First-principles data

1. SbNbO4 [Cmc21], +0.8% biaxial strain in the (001) plane: GGA-PBEsol wavenumber of the lowest-lying optical phonon at the Brillouin zone centre (negative if imaginary) 46.78 1/cm
2. Sn7Ge [Cm]: PET-OMat-S (machine-learned potential) wavenumber of the lowest-lying optical phonon at the Brillouin zone centre (negative if imaginary) 29.44 1/cm